[PBE] Nb₃TiC₃Si (P3m1, no. 156): DOS near EF (about ±0.4 eV) = 0.397 states/eV per atom
[PW91] MnLi (Pm3̄m, no. 221) (remark: doubtful): DOS near EF (about ±0.4 eV) = 1.033 states/eV per atom
[WC] NaFeO2 (R-3m), no spin (remark: doubtful): DOS near EF (about ±0.4 eV) = 0.958 states/eV per atom
[LDA (VWN)] NbMoS₃Se (P3m1, no. 156), at p = 3 GPa: DOS near EF (about ±0.4 eV) = 0.362 states/eV per atom
[r2SCAN] Mn5Si3 (P63/mcm), -1% uniaxial strain along [11-20]: DOS near EF (about ±0.4 eV) = 0.946 states/eV per atom
[PBEsol] 1:2 ordered perovskite Ba₃CoTa₂O₉: DOS near EF (about ±0.4 eV) = 0.232 states/eV per atom, spin polarisation of the electronic states near the Fermi level = -98.92 %, largest single-site spin moment (m_max) = 2.584 Bohr magnetons
[WC] Au₂CuSn₃ (R3̄c, no. 167) (remark: doubtful: the average over energy may be far from the value at the Fermi level itself, and can even change the other way): DOS near EF (about ±0.4 eV) = 0.352 states/eV per atom
[revPBE] ordered NiS₀.₅Se₀.₅ (R3̄m, no. 166): DOS near EF (about ±0.4 eV) = 0.748 states/eV per atom